Within DFT (r2SCAN), aluminium nitride is found to have an average electron effective mass of 0.31 m₀.